{"compound": "AlGaNb2Zr2", "space_group": "P4mm", "method": "MACE-MPA-0 (machine-learned potential)", "mean atomic volume [Å³/atom]": 19.5}